First-principles data

Calculations on TaW3Ir2 in Cmmm with DFT-PBEsol (remark: doubtful: it relaxed to a cell whose proportions differ from the given one's by over 8%) yield a Debye temperature from elastic constants of 280.5 K. Calculations on Mg4Se5Zn in R3m, No. 160 with DFT-PBEsol yield a Debye temperature from elastic constants of 243.4 K. With DFT-PBEsol, we obtain for AlLiSe4Zn2 in I-4, No. 82 a Debye temperature from elastic constants of 267.8 K. With optB86b-vdW, we obtain for FeIn4 in Im-3m (remark: doubtful) a Debye temperature from elastic constants of 256.7 K. With DFT-PBEsol, we obtain for inverse Heusler Mn2CoSi in F-43m a Debye temperature from elastic constants of 566.9 K. With hybrid DFT (HSE06), we obtain for CoRu7 in Fm-3m, No. 225 (remark: doubtful) a Debye temperature from elastic constants of 601.5 K. Calculations on As3Ga4InP2 in Imm2, No. 44 with PET-OMAD-S (machine-learned potential) yield a Debye temperature from elastic constants of 315.0 K. With DFT-PBEsol, we obtain for AsSbSc2 in R-3m, No. 166 a Debye temperature from elastic constants of 339.2 K. With DFT-PBEsol, we obtain for CsCl-type uranium arsenide a Debye temperature from elastic constants of 195.5 K. With DFT (r2SCAN), we obtain for GeLi2Lu2Pd2Si in R3m, No. 160 a Debye temperature from elastic constants of 304.3 K. With DFT-PBEsol, we obtain for MgMoN2 in R-3m, No. 166 a Debye temperature from elastic constants of 761.6 K. Calculations on Li4MnVP3O12 in P1 with DFT-PBEsol yield a Debye temperature from elastic constants of 542.5 K. With DFT (r2SCAN), we obtain for AgCa2LiP2 in P-6m2, No. 187 a Debye temperature from elastic constants of 410.0 K. Calculations on LaKSeTe in R3m with DFT (r2SCAN) yield a Debye temperature from elastic constants of 204.2 K. Calculations on MnGaB in Cmmm with DFT-PBEsol yield a Debye temperature from elastic constants of 603.2 K. With DFT (r2SCAN), we obtain for CdN2Zr in I4_1/amd, No. 141 a Debye temperature from elastic constants of 490.7 K. With DFT (r2SCAN), we obtain for NbW5 in C2/m a Debye temperature from elastic constants of 372.4 K. Calculations on MgTiBr6 in R-3 with WC yield a Debye temperature from elastic constants of 230.4 K. With DFT-PBEsol, we obtain for Sc5AsTe4 in Immm a Debye temperature from elastic constants of 281.2 K. With DFT (r2SCAN), we obtain for NbSn2 in Fddd, No. 70 (on the lattice of WSn2) a Debye temperature from elastic constants of 321.4 K. With DFT-PBEsol, we obtain for NbTlZn2 in P4/mmm, No. 123 a Debye temperature from elastic constants of 325.1 K. Calculations on CoRu2 in Cmcm with DFT-PBEsol yield a Debye temperature from elastic constants of 563.9 K. Calculations on Y4Co2Sn5 in C2/m with DFT-PBEsol yield a Debye temperature from elastic constants of 287.4 K. With DFT-PBEsol, we obtain for AgAuIn4Ni2 in P2/m, No. 10 a Debye temperature from elastic constants of 201.7 K.